{"compound": "LiNiP2O7", "space_group": "C2", "system": "-0.8% biaxial strain in the (100) plane", "method": "r²SCAN", "length of lattice vector a [Å]": 6.597, "b [Å]": 7.833, "unit-cell parameter c [Å]": 4.402, "density ρ [g/cc]": 3.642, "mean NN distance [Å]": 1.596, "shortest Ni–neighbor distance in the first coordination shell [Å]": 1.867}
{"compound": "yttrium orthoaluminate", "space_group": "Cc", "method": "BLYP", "effective mass of electrons [mₑ]": 0.51}
{"compound": "tantalum tungsten silicide (TaW3Si8)", "space_group": "Pmmm", "system": "(001) biaxial strain, ε = +3%", "method": "PBE", "density of electronic states g(E) within roughly 0.4 eV on either side of the Fermi level [states/eV per atom]": 0.225, "strain energy [meV atom⁻¹]": 34.08, "half-trace of the in-plane stress tensor (compression negative) [GPa]": 12.34}
{"compound": "gold chromium sulfide (AuCrS2)", "space_group": "R-3m", "method": "PBE", "m_h* (harmonic average over directions) [mₑ]": 0.453, "maximum atom-resolved spin moment [μB]": 2.752}